First-principles data

1. Li2CaGe (Fm-3m), (110) surface, 11.6 Å film: MACE-MPA-0 (machine-learned potential) surface energy σ 0.69 J/m2
2. AgCdInSe$_3$ (Cm, monoclinic): r2SCAN+SOC calculated band gap E$_g$ 0.20 eV
3. Ca$_4$AgCuN$_2$ (Amm2, orthorhombic), (010) face, 5.3 Å film: r2SCAN meta-GGA mean nearest-neighbour distance 2.358 angstrom, height difference between the highest and lowest nuclei in the film 3.776 angstrom, shortest interatomic distance 2.209 angstrom
4. ScPd$_2$Sn (P6$_3$/mmc, hexagonal), (10$\bar{1}$0) face, 3.9 Å film: HSE06 hybrid DFT (remark: doubtful: it includes the strain energy of another functional's geometry) surface energy σ 1.59 J/m2
5. ScHfAu$_4$ (P4/mmm, tetragonal): DFT (PBEsol) (remark: without LO-TO splitting) highest Γ-point phonon frequency 242 cm⁻¹
6. Mg$_4$NiAu$_2$ (R$\bar{3}$m, rhombohedral), neutral antisite Au on the Ni sublattice, 28-atom cell: LDA (VWN) DOS within ~0.4 eV of E$_F$ 0.341 states/eV per atom
7. InAl5Sb6 (Pm), neutral Al interstitial, 24-atom cell: DFT (PBEsol) largest displacement of a host atom 0.321 angstrom
8. BaMgS$_2$ (Pmmn, orthorhombic): PET-OMat-S (machine-learned potential) formation energy from the elements -1.75 eV per atom